Ni2CuAl5 in Pm
functional: MACE-MPA-0 (machine-learned potential)
remark: without LO-TO splitting
highest Γ-point phonon frequency: 429 cm⁻¹

PbGe4 in R3m
functional: PET-OMat-S (machine-learned potential)
remark: without LO-TO splitting
highest Γ-point phonon frequency: 257 cm⁻¹

Na4OBrI in I4mm
functional: GGA-PBEsol
remark: without LO-TO splitting
highest Γ-point phonon frequency: 367 cm⁻¹

GaAl6BN8 in P-4m2
functional: r²SCAN
remark: without LO-TO splitting
highest Γ-point phonon frequency: 843 cm⁻¹

HgPb2Cl4 in C2/m
functional: PET-OMAD-S (machine-learned potential)
remark: without LO-TO splitting
highest Γ-point phonon frequency: 186 cm⁻¹

ZnO in P6_3mc, +1% biaxial strain in the (11-20) plane, other dimensions held
functional: PET-MAD-S 1.6 (machine-learned potential)
remark: without LO-TO splitting
highest Γ-point phonon frequency: 547 cm⁻¹

L12 FePd3
functional: PET-OMat-S (machine-learned potential)
remark: without LO-TO splitting
highest Γ-point phonon frequency: 207 cm⁻¹

ZrTi3Zn4 in P4mm
functional: PET-MAD-S 1.6 (machine-learned potential)
remark: without LO-TO splitting
highest Γ-point phonon frequency: 249 cm⁻¹